hydroxyl-covered (-111) face of monoclinic-phase HfO2 with 2.3 singly coordinated and 2.3 bridging OH species per nm², MoO2Cl2 adsorbed on a full inhibitor layer of butanethiol (bound by BuSH + OH* → C4H9S* + H2O; 3.8 per nm²), less one molecule per cell,, supercell area of 1.31 nm² / HSE06-D3(BJ)//r²SCAN+rVV10 (remark: not checked against measurements) / non-dissociative adsorption energy (negative if bound): -2.21 eV